Computed values

HSE predicts that a (100) slab of Hf₃Si (≈11-Å-thick layer) has an electron work function of 3.65 eV.

PBEsol+D3(BJ) predicts that the (100) face of BeZnSn₂As₄ [I4̄] (slab thickness = 14.3 Å) has an ionization potential of 4.89 eV.